DFT results

Within hybrid DFT (HSE06), the (100) face of CaMnF6 (space group #12) (11.7 Å film) is found to have a surface energy γ of 0.30 J m⁻². The (101) face of RbMnP (space group #129) (14.5 Å film) was studied in DFT (r2SCAN), where its surface energy γ equals 0.42 J m⁻². The (100) face of USbS (space group #129) (6.0 Å film) was studied in DFT-PBEsol, where its surface energy γ equals 0.91 J m⁻². The (010) face of Ba2AuN2 (space group #15) (4.3 Å film) was studied in hybrid DFT (HSE06) (remark: doubtful: it includes the strain energy of another functional's geometry), where its surface energy γ equals 0.45 J m⁻². The (010) surface of AuAgSn2 (space group P21/m) (4.3 Å film) was studied in PET-OMat-S (machine-learned potential), where its surface energy γ equals 0.47 J m⁻². The (010) surface of La6BiSe5 (space group C2/m) (19.5 Å film) was studied in hybrid DFT (HSE06) (remark: doubtful: it includes the strain energy of another functional's geometry), where its surface energy γ equals 0.86 J m⁻². The (110) face of ordered RuGe0.5Si0.5 (space group #225) (4.2 Å film) was studied in DFT (r2SCAN), where its surface energy γ equals 1.63 J m⁻². The (10-10) surface of PtCu4Ga (space group P-3m1) (14.4 Å film) was studied in DFT-PBEsol, where its surface energy γ equals 1.12 J m⁻². Within DFT-PBEsol, the (010) face of laurionite-type HPbOI (10.4 Å film) is found to have a surface energy γ of 0.28 J m⁻². Within DFT (r2SCAN), the (010) face of Sr2PtI (space group #11) (8.9 Å film) is found to have a surface energy γ of 0.57 J m⁻². Within hybrid DFT (HSE06), the (110) face of MgW4Ir5 (space group #123) (3.9 Å film) (remark: doubtful: it includes the strain energy of another functional's geometry) is found to have a surface energy γ of 3.27 J m⁻². Within DFT (LDA), the (11-20) surface of MgCd2SSe2 (space group P3m1) (9.7 Å film) (remark: doubtful: it includes the strain energy of another functional's geometry) is found to have a surface energy γ of 0.80 J m⁻². The (11-20) face of Ti4SnC2Se (space group #187) (8.0 Å film) was studied in DFT (r2SCAN), where its surface energy γ equals 2.01 J m⁻². Within DFT (r2SCAN), the (100) face of LaPdSn2 (space group #63) (11.2 Å film) is found to have a surface energy γ of 1.00 J m⁻². Within DFT (r2SCAN), the (110) face of Sc3ZnN (space group #63) (6.3 Å film) is found to have a surface energy γ of 1.47 J m⁻². The (0001) surface of Mg6IrPd2 (space group P-3m1) (8.5 Å film) was studied in r2SCAN+SOC, where its surface energy γ equals 1.04 J m⁻². The (111) face of PuRh3 (space group #221) (4.5 Å film) was studied in SOGGA (remark: doubtful: it includes the strain energy of another functional's geometry), where its surface energy γ equals 2.26 J m⁻². Within MACE-MPA-0 (machine-learned potential), the (010) face of Ca3Ni2Sn4 (space group #12) (9.1 Å film) is found to have a surface energy γ of 0.75 J m⁻². The (110) face of Ti2Rh (space group #139) (4.3 Å film) was studied in DFT (r2SCAN), where its surface energy γ equals 2.22 J m⁻². Within r2SCAN+D3(BJ)-ATM, the (10-10) face of NbCu2 (space group #191) (11.0 Å film) is found to have a surface energy γ of 2.76 J m⁻². Within hybrid DFT (HSE06), the (10-10) face of Hf3Rh2NiGa3 (space group #189) (18.4 Å film) (remark: doubtful: it includes the strain energy of another functional's geometry) is found to have a surface energy γ of 2.24 J m⁻². Within hybrid DFT (HSE06), the (101) surface of Hf2CN (space group I41/amd) (8.1 Å film) (remark: doubtful: it includes the strain energy of another functional's geometry) is found to have a surface energy γ of 2.38 J m⁻². The (100) face of V8Mo (space group #139) (17.9 Å film) was studied in r2SCAN+SOC (remark: doubtful: it includes the strain energy of another functional's geometry), where its surface energy γ equals 2.71 J m⁻². The (11-20) surface of CoPd (space group P-6m2) (4.0 Å film) was studied in MEAM (force field), where its surface energy γ equals 1.91 J m⁻². The (11-20) face of Ga2NAs (space group #160) (5.4 Å film) was studied in DFT (LDA) (remark: doubtful: it includes the strain energy of another functional's geometry), where its surface energy γ equals 0.69 J m⁻². The (110) surface of In2PAs (space group P4/mmm) (8.3 Å film) was studied in DFT-PBEsol, where its surface energy γ equals 0.50 J m⁻². The (11-20) face of HfTiPd4Al2 (space group #187) (10.6 Å film) was studied in vdW-DF3-opt1 (remark: doubtful: it includes the strain energy of another functional's geometry), where its surface energy γ equals 1.96 J m⁻². Within DFT-PBEsol, the (001) face of BaCuSn2 (space group #63) (4.6 Å film) is found to have a surface energy γ of 0.75 J m⁻². The (001) surface of K2MgH3F (space group Immm) (13.3 Å film) was studied in HISS (remark: doubtful: it includes the strain energy of another functional's geometry), where its surface energy γ equals 0.13 J m⁻². The (110) face of Pb2Ti3O8 (space group #12) (16.0 Å film) was studied in LDA+U (remark: doubtful: it includes the strain energy of another functional's geometry), where its surface energy γ equals 0.87 J m⁻². The (11-20) surface of beta-SrCN2 (space group R-3m) (3.9 Å film) was studied in CHGNet 0.3.0 (machine-learned potential), where its surface energy γ equals 0.36 J m⁻². The (110) surface of Fr2PdH6 (space group Fm-3m) (6.4 Å film) was studied in r2SCAN+rVV10+SOC (remark: doubtful: it includes the strain energy of another functional's geometry), where its surface energy γ equals 0.21 J m⁻².